PET-OMAD-S+D3(BJ) (machine-learned potential) predicts that tetragonal ordered AlP0.2As0.4Sb0.4 (I-4m2) has a GH of 31.60 GPa, an E_VRH of 81.85 GPa, an elastic stiffness coefficient c11 of 113.6 GPa, an elastic stiffness coefficient c12 of 31.79 GPa, an elastic stiffness coefficient c13 of 53.97 GPa and an elastic stiffness coefficient c33 of 92.52 GPa.
PET-OMAD-S (machine-learned potential) gives rhombohedral Mo2Nb3Ta2 (R-3m) (fixed Nb3Ru2Mo2 cell) a GH of 63.84 GPa, an E_VRH of 176.5 GPa, an elastic stiffness coefficient c11 of 332.2 GPa, an elastic stiffness coefficient c12 of 209.7 GPa, an elastic stiffness coefficient c13 of 213.1 GPa and an elastic stiffness coefficient c33 of 315.9 GPa.
PET-OMAD-S (machine-learned potential) gives tetragonal ordered PbSnS0.5Se1.5 (P4mm) a GH of 20.68 GPa, an E_VRH of 54.13 GPa, an elastic stiffness coefficient c11 of 80.40 GPa, an elastic stiffness coefficient c12 of 58.88 GPa, an elastic stiffness coefficient c13 of 7.83 GPa and an elastic stiffness coefficient c33 of 115.2 GPa.
PET-OMat-S (machine-learned potential) predicts that tetragonal CuIn8Ni2Pd (P422) has a GH of 15.79 GPa, an E_VRH of 44.13 GPa, an elastic stiffness coefficient c11 of 98.80 GPa, an elastic stiffness coefficient c12 of 67.44 GPa, an elastic stiffness coefficient c13 of 58.52 GPa and an elastic stiffness coefficient c33 of 82.46 GPa.
PET-OMAD-S (machine-learned potential) predicts that Sr2PtAuIn12 (I4/mmm) has a GH of 15.97 GPa, an E_VRH of 43.29 GPa, an elastic stiffness coefficient c11 of 69.97 GPa, an elastic stiffness coefficient c12 of 35.25 GPa, an elastic stiffness coefficient c13 of 41.66 GPa and an elastic stiffness coefficient c33 of 70.96 GPa.
MACE-MPA-0 (machine-learned potential) predicts that tetragonal CoGeMn2 (P4/mmm) has a GH of 73.54 GPa, an E_VRH of 185.3 GPa, an elastic stiffness coefficient c11 of 165.9 GPa, an elastic stiffness coefficient c12 of 88.26 GPa, an elastic stiffness coefficient c13 of 115.6 GPa and an elastic stiffness coefficient c33 of 212.5 GPa.
PET-MAD-S 1.6+D3(BJ) (machine-learned potential) gives trigonal Br2Fr3H (P-3m1) a GH of 5.41 GPa, an E_VRH of 14.05 GPa, an elastic stiffness coefficient c11 of 17.10 GPa, an elastic stiffness coefficient c12 of 8.06 GPa, an elastic stiffness coefficient c13 of 8.24 GPa and an elastic stiffness coefficient c33 of 22.39 GPa.
PET-OMAD-S (machine-learned potential) predicts that orthorhombic Ba4BiI5 (Immm) has a GH of 8.32 GPa, an E_VRH of 21.27 GPa, a Poisson's ratio νH in the Hill approximation of 0.278, a longitudinal wave velocity of the polycrystalline aggregate of 2.358 km s⁻¹, a transverse wave speed cT in a polycrystalline solid of 1.307 km s⁻¹ and an elastic Debye temperature θD of 119.7 K.